DFT results

At the r2SCAN ΔSCF on r2SCAN+rVV10 geometries level, a surface Co atom (bonded to 9 Co, and to O of the adsorbate; 0.1 Å above the adsorbate-free surface's top heavy atom; one of 3 alike) beside intact adsorbed O2 on pristine Co(0001) (adsorbate coverage of 1.19 per nm²) (remark: its calibration, in a metal, may not carry over; at best metastable, as a reacted form is lower; about the mean of a spin-split line) shows a Co 2p3/2 core-level binding energy (CLBE, Fermi-level reference, aligned to one measured peak) of 778.39 eV.